{"formula": "tetragonal Ca₂Pd₂H", "sg": "P4/mmm", "xc": "phonons alone in PBEsol, at 300 K", "electron mean free path λ (300 K) [nm]": 14.0}
{"formula": "tetragonal Cs₃Ga₈Sn", "sg": "I4̄m2", "xc": "anisotropic Eliashberg theory in PBEsol", "critical temperature within the anisotropic Migdal–Eliashberg formalism [K]": 3.8}
{"formula": "Hg(OH)F", "sg": "P212121", "xc": "r2SCAN+D4", "E_form [eV/atom]": -1.2}
{"formula": "trigonal Zr₃TiPb₂N₂", "sg": "P3m1", "xc": "DFT-PBEsol", "ξ_clean [nm]": 1921, "product λ⟨ω²⟩ of EPC constant and mean square phonon frequency [meV²]": 371, "λL (clean limit) [nm]": 46, "electron-phonon-coupling-weighted log-average phonon energy [meV]": 21.3}
{"formula": "orthorhombic lanthanum nickel carbide (LaNiC₂)", "sg": "Amm2", "xc": "r2SCAN+rVV10", "max. eigenvalue of the ωp tensor [eV]": 3.78, "plasma frequency spread Δωp (max − min) [eV]": 1.16}
{"formula": "theta-copper dialuminide", "case": "compare: structure", "xc": "PBEsol against the same structure", "PBEsol energy above the lower-energy polymorph reported for this attempt [meV/atom]": 9}
{"formula": "PaSe", "sg": "Fm-3m", "case": "no spin", "xc": "DFT-r2SCAN", "average volume per atom [Å³ per atom]": 24}
{"formula": "ThSi2-type YSi2", "sg": "I41/amd", "xc": "DFT-PBEsol", "computed band gap [eV]": 0.0, "expt.": "YSi2 (phase not stated): band gap 0 eV (metallic, no gap)"}
{"formula": "triclinic ordered In₀.₅Ga₀.₅S", "sg": "P1̄", "xc": "DFT-HSE06", "computed band gap [eV]": 2.5}
{"formula": "orthorhombic platinum(II) bromide (PtBr₂)", "sg": "Pnnm", "xc": "DFT-r2SCAN", "average volume per atom [Å³ per atom]": 29}
{"formula": "monoclinic RbAuCl₃", "sg": "C2/m", "xc": "optB86b-vdW", "average volume per atom [Å³ per atom]": 29}
{"formula": "monoclinic TcRhSi₂", "sg": "P2₁", "xc": "time-dependent LDA", "main EELS peak energy (TDDFT) [eV]": 23.3}
{"formula": "rhombohedral Ba₂HgWO₆", "sg": "R3̄", "xc": "DFT-r2SCAN", "E_form [eV/atom]": -2.4}
{"formula": "Ca2InTe2I3", "sg": "P3m1", "xc": "r2SCAN+rVV10, averaged at 300 K", "direction-averaged hole mass [m_0]": 1.53}
{"formula": "K2PtTe", "sg": "Cmcm", "xc": "DFT-r2SCAN", "high-frequency dielectric constant": 10.06}
{"formula": "cubic Na₂LiP", "sg": "F4̄3m", "xc": "DFT-r2SCAN", "E_form [eV/atom]": -0.5}
{"formula": "rhombohedral Cs₄MgBr₆", "sg": "R3̄c", "xc": "DD-r2SCANH with spin-orbit coupling", "DD-r2SCANH minimum direct gap minus fundamental gap [eV]": 0.00}
{"formula": "monoclinic Ra₂BiF₇", "sg": "Cm", "xc": "DFT-r2SCAN", "ρ [g cm⁻³]": 7.13, "energy above the lowest-energy combination of other phases [meV/atom]": 58, "atomization energy per atom [eV/atom]": 4.61}
{"formula": "brookite (titanium dioxide)", "xc": "DFT-HSE06", "computed smallest direct gap [eV]": 3.87, "expt.": "band gap 3.1 eV (brookite)"}
{"formula": "Eu2SnCl6", "sg": "P-62m", "xc": "r2SCAN+rVV10", "¹¹⁹Sn quadrupole splitting [mm/s]": 0.31}
{"formula": "trigonal rubidium hexafluorogermanate", "xc": "HSE06, of the electrons alone, at long wavelengths", "Δn": 0.015, "refractive index (RI)": 1.407, "expt.": "Rb2GeF6 (phase not stated): refractive index 1.3961 (at 589 nm, middle principal value)"}
{"formula": "monoclinic K₂(NH₃)H₂", "sg": "Cm", "xc": "optB86b-vdW", "magnetic moment [μB/atom]": 0.0}
{"formula": "hexagonal RaPdHg", "sg": "P6̄2m", "xc": "anisotropic Eliashberg theory in PBEsol", "critical temperature within the anisotropic Migdal–Eliashberg formalism [K]": 0.2}
{"formula": "Ba3Sc2O6", "sg": "I4/mmm", "xc": "the Bethe-Salpeter equation (on r2SCAN's bands)", "energy of the lowest singlet exciton relative to the lowest triplet [meV]": 8.4, "Eb^BSE (lowest singlet exciton) [eV]": 0.573}